Calculated properties

Crystal, Case, Theory, Remark, Result
InGaZnO4 in the amorphous phase, "O atom (bonded to 3 In and 1 Zn at 1.98 to 2.19 Å), quenched structure 7, no defects", HSE06 on r²SCAN geometries, such values missed their lab check; a learned potential made the glass, quadrupole coupling C_Q of ¹⁷O -3.13 MHz
(101) surface of α-cristobalite SiO2 with 4.9 Q³ silanols/nm², "band of the antisymmetric Si-Cl stretch of Cl bonded to Si (2 modes per cell) at the reacting site after the step O-H* + Si(nPr)Cl3 → O-SiCl3* + C3H8, 1.6 nm² per periodic cell", rev-vdW-DF2, not checked against measurements; the product may have lower forms, "infrared intensity (per cell, field normal to the surface) 1.2 km/mol"
amorphous HfO2 film surface with an areal OH density of 6.7/nm², "dichlorobis(cyclopentadienyl)hafnium adsorbed on a full inhibitor layer of butanethiol (bound by BuSH + OH* → C4H9S* + H2O; 3.3 per nm²), less one molecule per cell,, 1.19 nm² periodic slab, gas held at 10 Pa", transition-state theory on HSE06-D3(BJ)//r²SCAN+rVV10, not checked against measurements; one patch of a glass that a learned potential made; with estimated vibrations, "log10 of the equilibrium fractional coverage by the intact molecule, ignoring reactions (250 °C) -5.7"